DFT results

With r2SCAN, we obtain for brittle cleavage parallel to the (11-20) crystallographic plane of hexagonal Zn (P6_3/mmc, hexagonal) (cut between atomic planes 1.30 Å apart) (remark: not checked against measurements; may depend on the slab's thickness) a relaxed cleavage energy (sum over both faces, 1×1 cell) of 2.04 J/m².

Calculations on cleavage along a (111) plane doped with Ni at Au sites in cubic Au (Fm-3m, cubic) (3.39 Ni per nm² or 1 per 4 primitive cells of the plane, neutral cell, cut between atomic planes 2.38 Å apart) with r2SCAN+rVV10 on r2SCAN geometries (remark: not checked against measurements) yield a Griffith work of fracture after relaxation (both fracture surfaces together) of 2.65 J/m².

With r2SCAN+rVV10 on rescaled PBEsol geometries, we obtain for cleavage along a (100) plane doped with P at Fe sites in cubic Fe (Im-3m, cubic) (3.22 P per nm² or 1 per 4 primitive cells of the plane, neutral cell, cut between atomic planes 1.39 Å apart) (remark: not checked against measurements) a Griffith work of fracture after relaxation (both fracture surfaces together) of 4.97 J/m².

Calculations on cleavage on the (10-14) plane of SiC (P63mc) (4H polytype, cut between atomic planes 0.16 Å apart, with Si outermost on one side and C on the other) with r2SCAN+rVV10 on r2SCAN geometries (remark: not checked against measurements; may depend on the slab's thickness) yield a relaxed cleavage energy (sum over both faces, 1×1 cell) of 7.20 J/m² and a rigid decohesion energy (sum over both surfaces, no relaxation) of 9.92 J/m².

With r2SCAN+rVV10 on r2SCAN geometries, we obtain for cleavage along a (0001) plane doped with Ta at Ru sites in hexagonal Ru (P6_3/mmc, hexagonal) (15.79 Ta per nm² or 1 per primitive cell of the plane, neutral cell, cut between atomic planes 2.13 Å apart) (remark: not checked against measurements; may be of another magnetic state) a Griffith work of fracture after relaxation (both fracture surfaces together) of 6.48 J/m².

With PBEsol on rescaled r2SCAN geometries, we obtain for cleavage on the (10-10) plane of Pd2Al3 (P-3m1) (D513 structure, cut between atomic planes 1.22 Å apart, with Al outermost on one side and Pd and Al on the other) (remark: not checked against measurements) a relaxed cleavage energy (sum over both faces, 1×1 cell) of 3.23 J/m², a rigid decohesion energy (sum over both surfaces, no relaxation) of 3.47 J/m² and a maximum traction under rigid separation (estimated at the r2SCAN peak-traction opening) of 20.4 GPa.

With RPBE on rescaled r2SCAN geometries, we obtain for cleavage along a (100) plane doped with As at Mo sites in cubic Mo (Im-3m, cubic) (2.52 As per nm² or 1 per 4 primitive cells of the plane, neutral cell, cut between atomic planes 1.58 Å apart) (remark: not checked against measurements; may be of another magnetic state) a Griffith work of fracture after relaxation (both fracture surfaces together) of 5.01 J/m².

Calculations on brittle cleavage parallel to the (11-20) crystallographic plane of hexagonal IrAl3 (P6_3/mmc, hexagonal) (Na3As-type structure, cut between atomic planes 2.13 Å apart, with Ir and Al outermost on both sides) with r2SCAN+rVV10 on r2SCAN geometries (remark: not checked against measurements) yield a relaxed cleavage energy (sum over both faces, 1×1 cell) of 3.06 J/m², a rigid decohesion energy (sum over both surfaces, no relaxation) of 3.55 J/m² and a maximum traction under rigid separation (estimated at the r2SCAN peak-traction opening) of 26.0 GPa.

Calculations on brittle cleavage parallel to the (111) crystallographic plane of cubic PbTe (Fm-3m, cubic) (cut between atomic planes 1.89 Å apart, with Te outermost on one side and Pb on the other) with r2SCAN+rVV10 on r2SCAN geometries (remark: not checked against measurements; may depend on the slab's thickness) yield a relaxed cleavage energy (sum over both faces, 1×1 cell) of 1.715 J/m² and a rigid decohesion energy (sum over both surfaces, no relaxation) of 2.37 J/m².

With RPBE on rescaled r2SCAN geometries, we obtain for cleavage along a (111) plane doped with W at Ir sites in cubic Ir (Fm-3m, cubic) (3.91 W per nm² or 1 per 4 primitive cells of the plane, neutral cell, cut between atomic planes 2.22 Å apart) (remark: not checked against measurements) a Griffith work of fracture after relaxation (both fracture surfaces together) of 4.45 J/m².

Calculations on brittle cleavage parallel to the (110) crystallographic plane of tetragonal CuAu (P4/mmm, tetragonal) (L10 structure, with a stepped cut in a cell of 2.84 × 7.18 Å) with r2SCAN (remark: not checked against measurements) yield a relaxed cleavage energy (sum over both faces, most stable structure found in r2SCAN) of 2.53 J/m².

Calculations on brittle cleavage parallel to the (0001) crystallographic plane of hexagonal MoC (P-6m2, hexagonal) (WC-type structure, with a stepped cut in a cell of 5.82 × 5.82 Å at 60°) with RPBE on rescaled r2SCAN geometries (remark: not checked against measurements) yield a relaxed cleavage energy (sum over both faces, most stable structure found in r2SCAN) of 5.71 J/m².

Calculations on brittle cleavage parallel to the (10-10) crystallographic plane of hexagonal AuSn (P6_3/mmc, hexagonal) (NiAs-type structure, cut between atomic planes 1.26 Å apart, with Sn outermost on both sides) with PBEsol on rescaled r2SCAN geometries (remark: not checked against measurements) yield a relaxed cleavage energy (sum over both faces, 1×1 cell) of 1.394 J/m², a rigid decohesion energy (sum over both surfaces, no relaxation) of 1.459 J/m² and a maximum traction under rigid separation (estimated at the r2SCAN peak-traction opening) of 9.71 GPa.

With r2SCAN+rVV10 on r2SCAN geometries, we obtain for brittle cleavage parallel to the (10-11) crystallographic plane of rhombohedral LiTaO3 (R3c, rhombohedral) (LiNbO3-type structure, with a stepped cut in a cell of 5.47 × 9.09 Å at 86°) (remark: not checked against measurements; may depend on the slab's thickness; the slab may have begun to change phase, so it may depend on the thickness) a relaxed cleavage energy (sum over both faces, most stable structure found in r2SCAN) of 3.31 J/m².

With PBEsol on rescaled r2SCAN geometries, we obtain for cleavage on the (111) plane of AlAs (F-43m) (cut between atomic planes 2.46 Å apart, with Al outermost on one side and As on the other) (remark: not checked against measurements; may depend on the slab's thickness) a relaxed cleavage energy (sum over both faces, 1×1 cell) of 2.72 J/m² and a rigid decohesion energy (sum over both surfaces, no relaxation) of 3.07 J/m².